With DFT (r2SCAN), we obtain for Sn2PbGeSi4O16 (Cm) an average electron effective mass of 0.35 m₀.